Relaxed structures from a DFT study of CH3NCH2 adsorbed on Al-terminated Al3Ta(110) precovered with 17.2 Al per nm²

They can include metastable forms and reference structures, such as a clean host or a free molecule. Learned potentials proposed many of the starting structures, and made any amorphous part.

A slab (Al90C2H5NTa18), relaxed in rev-vdW-DF2 with the first 48 atoms held:
116
Lattice="10.8783 0 0 -2.7196 12.8247 0 0 0 27.5" pbc="T T F"
Al 1.36 2.138 6
Al 4.079 2.138 6
Al 6.799 2.138 6
Al 9.518 2.138 6
Al -1.36 6.412 6
Al 1.36 6.412 6
Al 4.079 6.412 6
Al 6.799 6.412 6
Al -1.36 10.687 6
Al 1.36 10.687 6
Al 4.079 10.687 6
Al 6.799 10.687 6
Al 0 0 7.36
Ta 2.72 0 7.36
Al 5.439 0 7.36
Ta 8.159 0 7.36
Ta 0 4.275 7.36
Al 2.72 4.275 7.36
Ta 5.439 4.275 7.36
Al 8.159 4.275 7.36
Al 0 8.55 7.36
Ta 2.72 8.55 7.36
Al 5.439 8.55 7.36
Ta 8.159 8.55 7.36
Al 1.36 2.138 8.72
Al 4.079 2.138 8.72
Al 6.799 2.138 8.72
Al 9.518 2.138 8.72
Al -1.36 6.412 8.72
Al 1.36 6.412 8.72
Al 4.079 6.412 8.72
Al 6.799 6.412 8.72
Al -1.36 10.687 8.72
Al 1.36 10.687 8.72
Al 4.079 10.687 8.72
Al 6.799 10.687 8.72
Ta 0 0 10.079
Al 2.72 0 10.079
Ta 5.439 0 10.079
Al 8.159 0 10.079
Al 0 4.275 10.079
Ta 2.72 4.275 10.079
Al 5.439 4.275 10.079
Ta 8.159 4.275 10.079
Ta 0 8.55 10.079
Al 2.72 8.55 10.079
Ta 5.439 8.55 10.079
Al 8.159 8.55 10.079
Al 1.363 2.133 11.431
Al 4.081 2.137 11.444
Al 6.797 2.142 11.442
Al 9.52 2.138 11.429
Al 1.364 6.411 11.434
Al 4.083 6.414 11.438
Al 6.796 6.414 11.438
Al 9.516 6.409 11.44
Al -1.361 10.682 11.444
Al 1.358 10.688 11.439
Al 4.084 10.689 11.431
Al 6.79 10.682 11.44
Ta 8.157 0.012 12.73
Ta 0.012 4.268 12.717
Ta 2.734 8.554 12.747
Ta -0.002 12.818 12.733
Ta 5.442 4.286 12.776
Ta 8.131 8.541 12.777
Al 2.723 4.27 12.92
Al 8.169 4.269 12.924
Al -0.004 8.537 12.94
Al 2.72 12.821 12.916
Al 8.156 12.804 12.914
Al 5.433 8.549 12.984
Al 1.358 2.105 14.143
Al 9.531 2.112 14.148
Al 4.075 10.711 14.144
Al 4.077 2.13 14.181
Al 6.797 2.134 14.177
Al -1.352 6.385 14.162
Al 1.37 6.389 14.154
Al 4.079 6.422 14.165
Al 6.799 6.386 14.163
Al -1.366 10.667 14.179
Al 1.353 10.678 14.164
Al 6.797 10.697 14.173
Al 0.015 4.225 15.517
Al 2.799 8.537 15.548
Al 5.431 12.793 15.547
Al 5.447 4.263 15.626
Al 7.987 8.473 15.629
Al -0.015 12.79 15.554
Al 5.403 0.009 15.774
Al 2.678 4.11 15.807
Al 8.229 4.077 15.81
Al -0.026 8.536 15.827
Al -2.707 12.778 15.771
Al 5.347 8.484 16.683
Al -1.263 6.295 16.921
Al 1.326 6.342 16.936
Al 1.348 2.039 16.983
Al 6.793 2.044 16.993
Al 9.541 2.014 16.996
Al 4.078 2.065 17
Al 3.872 6.203 16.969
Al -1.383 10.649 16.987
Al 1.323 10.693 16.987
Al 6.781 10.743 16.993
Al 4.023 10.798 16.96
Al 7.077 6.102 17.053
N 4.856 7.317 18.234
C 6.08 6.622 18.714
H 3.16 8.4 18.932
H 6.702 7.32 19.308
C 4.064 7.913 19.33
H 5.822 5.77 19.372
H 4.665 8.668 19.864
H 3.756 7.132 20.047

A slab (Al90C2H5NTa18), relaxed in rev-vdW-DF2 with the first 48 atoms held:
116
Lattice="10.8783 0 0 -2.7196 12.8247 0 0 0 27.5" pbc="T T F"
Al 1.36 2.138 6
Al 4.079 2.138 6
Al 6.799 2.138 6
Al 9.518 2.138 6
Al -1.36 6.412 6
Al 1.36 6.412 6
Al 4.079 6.412 6
Al 6.799 6.412 6
Al -1.36 10.687 6
Al 1.36 10.687 6
Al 4.079 10.687 6
Al 6.799 10.687 6
Al 0 0 7.36
Ta 2.72 0 7.36
Al 5.439 0 7.36
Ta 8.159 0 7.36
Ta 0 4.275 7.36
Al 2.72 4.275 7.36
Ta 5.439 4.275 7.36
Al 8.159 4.275 7.36
Al 0 8.55 7.36
Ta 2.72 8.55 7.36
Al 5.439 8.55 7.36
Ta 8.159 8.55 7.36
Al 1.36 2.138 8.72
Al 4.079 2.138 8.72
Al 6.799 2.138 8.72
Al 9.518 2.138 8.72
Al -1.36 6.412 8.72
Al 1.36 6.412 8.72
Al 4.079 6.412 8.72
Al 6.799 6.412 8.72
Al -1.36 10.687 8.72
Al 1.36 10.687 8.72
Al 4.079 10.687 8.72
Al 6.799 10.687 8.72
Ta 0 0 10.079
Al 2.72 0 10.079
Ta 5.439 0 10.079
Al 8.159 0 10.079
Al 0 4.275 10.079
Ta 2.72 4.275 10.079
Al 5.439 4.275 10.079
Ta 8.159 4.275 10.079
Ta 0 8.55 10.079
Al 2.72 8.55 10.079
Ta 5.439 8.55 10.079
Al 8.159 8.55 10.079
Al 1.361 2.139 11.441
Al 4.08 2.14 11.441
Al 6.799 2.141 11.436
Al 9.519 2.139 11.441
Al -1.359 6.41 11.434
Al 1.361 6.416 11.45
Al 4.076 6.415 11.447
Al 6.798 6.41 11.434
Al -1.357 10.683 11.435
Al 1.357 10.686 11.438
Al 4.083 10.687 11.44
Al 6.796 10.684 11.432
Ta 8.158 0.004 12.734
Ta 0.003 4.277 12.737
Ta 5.438 4.277 12.735
Ta 8.156 8.54 12.711
Ta 0.003 12.821 12.742
Ta 2.72 8.571 12.781
Al 5.442 0.002 12.914
Al 2.72 4.283 12.949
Al 8.16 4.272 12.937
Al -0.008 8.54 12.942
Al 5.444 8.538 12.936
Al 8.159 12.817 12.934
Al -1.364 10.664 14.149
Al 6.8 10.658 14.143
Al 1.361 2.135 14.167
Al 4.076 2.139 14.174
Al 6.803 2.141 14.166
Al 9.525 2.134 14.17
Al 1.365 6.422 14.196
Al 4.08 6.418 14.187
Al 6.799 6.4 14.16
Al 9.517 6.398 14.157
Al 1.354 10.695 14.161
Al 4.086 10.698 14.165
Al 8.174 8.521 15.514
Al 5.441 4.241 15.559
Al 0.008 4.263 15.559
Al 2.737 8.613 15.645
Al -0.017 12.806 15.573
Al 5.476 12.811 15.557
Al 2.73 12.82 15.748
Al 0.014 0.008 15.841
Al 8.162 4.212 15.86
Al 2.726 4.252 15.875
Al -0.012 8.502 15.873
Al 5.482 8.466 15.866
Al -1.415 10.638 16.93
Al 6.864 10.626 16.915
Al 1.37 2.127 16.993
Al 4.095 2.096 16.989
Al 6.803 2.062 16.991
Al 9.534 2.117 17
Al 6.817 6.34 16.991
Al 1.363 6.384 17
Al 4.084 6.375 17.001
Al 9.515 6.364 16.982
Al 1.176 10.667 17.035
Al 4.277 10.633 17.072
N 3.522 11.088 18.65
C 2.076 11.049 18.783
H 1.674 12.027 19.133
H 1.751 10.298 19.538
H 5.314 11.481 19.692
C 4.224 11.488 19.854
H 3.93 12.51 20.168
H 3.996 10.805 20.696

A slab (Al90C2H5NTa18), relaxed in rev-vdW-DF2 with the first 48 atoms held:
116
Lattice="10.8783 0 0 -2.7196 12.8247 0 0 0 27.5" pbc="T T F"
Al 1.36 2.138 6
Al 4.079 2.138 6
Al 6.799 2.138 6
Al 9.518 2.138 6
Al -1.36 6.412 6
Al 1.36 6.412 6
Al 4.079 6.412 6
Al 6.799 6.412 6
Al -1.36 10.687 6
Al 1.36 10.687 6
Al 4.079 10.687 6
Al 6.799 10.687 6
Al 0 0 7.36
Ta 2.72 0 7.36
Al 5.439 0 7.36
Ta 8.159 0 7.36
Ta 0 4.275 7.36
Al 2.72 4.275 7.36
Ta 5.439 4.275 7.36
Al 8.159 4.275 7.36
Al 0 8.55 7.36
Ta 2.72 8.55 7.36
Al 5.439 8.55 7.36
Ta 8.159 8.55 7.36
Al 1.36 2.138 8.72
Al 4.079 2.138 8.72
Al 6.799 2.138 8.72
Al 9.518 2.138 8.72
Al -1.36 6.412 8.72
Al 1.36 6.412 8.72
Al 4.079 6.412 8.72
Al 6.799 6.412 8.72
Al -1.36 10.687 8.72
Al 1.36 10.687 8.72
Al 4.079 10.687 8.72
Al 6.799 10.687 8.72
Ta 0 0 10.079
Al 2.72 0 10.079
Ta 5.439 0 10.079
Al 8.159 0 10.079
Al 0 4.275 10.079
Ta 2.72 4.275 10.079
Al 5.439 4.275 10.079
Ta 8.159 4.275 10.079
Ta 0 8.55 10.079
Al 2.72 8.55 10.079
Ta 5.439 8.55 10.079
Al 8.159 8.55 10.079
Al 1.352 2.134 11.433
Al 4.08 2.131 11.445
Al 6.796 2.131 11.444
Al 9.525 2.135 11.435
Al 1.362 6.417 11.43
Al 4.079 6.412 11.431
Al 6.798 6.409 11.433
Al 9.517 6.414 11.43
Al -1.362 10.69 11.43
Al 6.802 10.69 11.43
Al 1.357 10.686 11.451
Al 4.082 10.687 11.452
Ta 0 4.292 12.714
Ta 5.437 4.266 12.736
Ta 8.157 8.545 12.732
Ta 2.722 8.55 12.738
Ta 8.188 -0.001 12.779
Ta -0.03 12.822 12.78
Al 2.716 4.26 12.893
Al 8.16 4.253 12.896
Al 5.437 8.545 12.921
Al 0.004 8.55 12.925
Al -2.719 12.819 12.998
Al 2.72 12.8 12.967
Al 1.357 2.171 14.149
Al 1.372 6.396 14.149
Al 4.074 6.388 14.149
Al 9.521 6.386 14.146
Al -1.369 10.645 14.143
Al 6.808 10.647 14.14
Al 4.074 2.111 14.181
Al 6.801 2.106 14.179
Al 9.521 2.168 14.153
Al 6.785 6.377 14.154
Al 1.352 10.675 14.204
Al 4.091 10.671 14.207
Al 0.002 4.271 15.518
Al 8.155 8.415 15.507
Al 5.433 4.21 15.554
Al 2.716 8.501 15.556
Al -0.201 12.796 15.619
Al 5.645 12.783 15.62
Al 2.758 4.276 15.708
Al 8.119 4.253 15.714
Al 0.033 8.35 15.835
Al 5.396 8.355 15.821
Al 2.724 12.761 15.883
Al 0.001 0.117 16.864
Al -1.235 10.396 16.948
Al 6.677 10.386 16.945
Al 4.087 2.111 16.985
Al 6.786 2.106 16.994
Al 1.4 2.346 16.985
Al 9.482 2.341 16.989
Al 1.374 6.291 16.992
Al 4.066 6.296 16.988
Al 6.803 6.283 16.978
Al 9.502 6.277 16.974
Al 1.379 10.577 17.007
Al 4.067 10.575 17.006
N 8.159 10.488 18.242
C 8.155 11.931 18.638
H 8.164 8.508 19.017
H 7.26 12.164 19.247
H -1.833 12.166 19.254
C 8.16 9.547 19.383
H -1.823 9.707 20.007
H 7.263 9.702 20.006

A slab (Al90C2H5NTa18), relaxed in rev-vdW-DF2 with the first 48 atoms held:
116
Lattice="10.8783 0 0 -2.7196 12.8247 0 0 0 27.5" pbc="T T F"
Al 1.36 2.138 6
Al 4.079 2.138 6
Al 6.799 2.138 6
Al 9.518 2.138 6
Al -1.36 6.412 6
Al 1.36 6.412 6
Al 4.079 6.412 6
Al 6.799 6.412 6
Al -1.36 10.687 6
Al 1.36 10.687 6
Al 4.079 10.687 6
Al 6.799 10.687 6
Al 0 0 7.36
Ta 2.72 0 7.36
Al 5.439 0 7.36
Ta 8.159 0 7.36
Ta 0 4.275 7.36
Al 2.72 4.275 7.36
Ta 5.439 4.275 7.36
Al 8.159 4.275 7.36
Al 0 8.55 7.36
Ta 2.72 8.55 7.36
Al 5.439 8.55 7.36
Ta 8.159 8.55 7.36
Al 1.36 2.138 8.72
Al 4.079 2.138 8.72
Al 6.799 2.138 8.72
Al 9.518 2.138 8.72
Al -1.36 6.412 8.72
Al 1.36 6.412 8.72
Al 4.079 6.412 8.72
Al 6.799 6.412 8.72
Al -1.36 10.687 8.72
Al 1.36 10.687 8.72
Al 4.079 10.687 8.72
Al 6.799 10.687 8.72
Ta 0 0 10.079
Al 2.72 0 10.079
Ta 5.439 0 10.079
Al 8.159 0 10.079
Al 0 4.275 10.079
Ta 2.72 4.275 10.079
Al 5.439 4.275 10.079
Ta 8.159 4.275 10.079
Ta 0 8.55 10.079
Al 2.72 8.55 10.079
Ta 5.439 8.55 10.079
Al 8.159 8.55 10.079
Al 1.357 2.137 11.439
Al 4.082 2.136 11.438
Al 6.796 2.134 11.433
Al 9.522 2.134 11.434
Al -1.36 6.414 11.441
Al 1.358 6.417 11.439
Al 4.078 6.414 11.439
Al 6.798 6.412 11.441
Al -1.358 10.69 11.448
Al 1.358 10.692 11.448
Al 4.079 10.685 11.433
Al 6.8 10.685 11.435
Ta 0.001 4.275 12.735
Ta 5.436 4.274 12.741
Ta 2.716 8.553 12.737
Ta 8.16 8.55 12.736
Ta 5.441 12.814 12.711
Ta 2.719 0.022 12.78
Al 2.718 4.276 12.914
Al 8.159 4.267 12.933
Al 5.439 8.547 12.937
Al -0.001 8.558 12.949
Al 2.726 12.816 12.943
Al 8.154 12.811 12.934
Al 6.803 2.114 14.143
Al 9.517 2.108 14.15
Al 1.352 2.147 14.161
Al 4.085 2.146 14.163
Al 1.353 6.418 14.168
Al 4.081 6.414 14.173
Al 6.8 6.407 14.172
Al 9.515 6.411 14.165
Al -1.36 10.693 14.19
Al 1.355 10.698 14.192
Al 4.078 10.674 14.159
Al 6.796 10.673 14.159
Al 5.414 12.797 15.514
Al 2.703 0.058 15.642
Al 5.454 4.244 15.57
Al -0.038 4.274 15.559
Al 2.71 8.514 15.561
Al 8.16 8.54 15.557
Al 2.703 4.269 15.749
Al 8.149 4.283 15.84
Al -0.003 8.52 15.887
Al 5.435 8.495 15.851
Al 2.727 12.749 15.883
Al 8.11 12.77 15.853
Al 6.848 2.078 16.919
Al 9.447 2.09 16.924
Al 4.257 2.099 17.025
Al 1.358 6.353 16.987
Al 4.066 6.355 16.993
Al 6.795 6.393 16.996
Al 9.51 6.401 16.997
Al 1.349 10.639 17.003
Al 4.083 10.622 16.989
Al 6.781 10.638 16.987
Al -1.37 10.669 16.995
Al 1.158 2.097 17.079
N 1.92 2.513 18.664
C 3.368 2.483 18.779
H 3.771 3.464 19.123
H 3.705 1.735 19.531
H 0.137 2.86 19.735
C 1.229 2.883 19.883
H 1.51 3.904 20.211
H 1.479 2.19 20.71
